When the fourth transition state in the aqueous cleavage of the Zr-O bond of ZrF3-OZr(OH)3 (a cluster model of ZrO2) by H3PO4 (3 further explicit waters, etchant at 1 mol/L, a path on which the metal first binds the new group; at this point: Zr-O breaks) is calculated with B3LYP-D4/C-PCM, the d(Zr–O) for the bond to the leaving group is 3.353 Å and the imaginary frequency (absolute value) is 70 cm^-1.
We ran B3LYP-D4/C-PCM on the second intermediate in the aqueous cleavage of the Zr-O bond of ZrF3-OZr(OH)3 (a cluster model of ZrO2) by HF with H3O⁺ (3 further explicit waters, etchant at 1 mol/L, its parts already together, a path on which the metal first binds the new group; at this point: with the bond whole and a new group other than water on the metal) and found that its d(Zr–O) for the bond to the leaving group is 2.402 Å.
We ran B3LYP-D4/C-PCM on the first intermediate in the cleavage of the Zr–O bond of the ZrO$_{2}$ cluster model Zr(OH)$_{3}$-OZr(OH)$_{3}$ by H$_{2}$SO$_{4}$ in aqueous solution (3 further explicit waters, etchant at 1 mol/L, its parts already together, a path on which the metal first binds the new group; at this point: with the bond whole and a new group other than water on the metal) and found that its d(Zr–O) for the bond to the leaving group is 2.153 Å.
When the fourth transition state in the aqueous cleavage of the Zr-O bond of Zr(OH)3-OZr(OH)3 (a cluster model of ZrO2) by H2PO4⁻ (3 further explicit waters, etchant at 1 mol/L, a path on which the metal first binds the new group; at this point: Zr-O breaks) is calculated with B3LYP-D4/C-PCM, the d(Zr–O) for the bond to the leaving group is 3.461 Å and the imaginary frequency (absolute value) is 44 cm^-1.
We ran B3LYP-D4/C-PCM on the fifth transition state in the aqueous cleavage of the Zr-O bond of ZrF3-OZr(OH)3 (a cluster model of ZrO2) by H2O2 (keeping its O-O bond) (3 further explicit waters, etchant at 1 mol/L, a path on which the metal first binds the new group; at this point: Zr-O breaks) and found that its d(Zr–O) for the bond to the leaving group is 3.267 Å and its imaginary frequency (absolute value) is 105 cm^-1.
We ran B3LYP-D4/C-PCM on the fourth transition state in the aqueous cleavage of the Zr-O bond of Zr(OH)3-OZr(OH)3 (a cluster model of ZrO2) by HF2⁻ with NH4⁺ (3 further explicit waters, etchant at 1 mol/L, its parts already together, a path on which the metal first binds the new group; at this point: Zr-O breaks) and found that its d(Zr–O) for the bond to the leaving group is 3.286 Å and its imaginary frequency (absolute value) is 109 cm^-1.
We ran PBE0-D3(BJ) on gaseous Zr(OSiMe3)4 and found that its distance from the central Zr to the ligand O atom is 1.939 Å, its q(Zr) of the central atom, IAO is 1.67 e and its net Bader charge on the Zr center is 2.67 e.
We ran ωB97X-D3(BJ) on the gas-phase reaction Zr(N(CH3)2)4 + SiH3OH → Zr(N(CH3)2)3(OSiH3) + HN(CH3)2 (second reactant: a molecular model of a lone silanol, in its smallest model; surface modeled: silica) and found that its length of the newly formed Zr–O bond in the first product is 1.99 Å, its MBO of the newly formed Zr–O bond in product 1 is 0.76, its Hirshfeld partial charge on the Zr atom of the first product is 0.72 e, its new H–N bond length in the second product is 1.01 Å and its Mayer bond order (MBO) of the newly formed H–N bond in the second product is 0.98.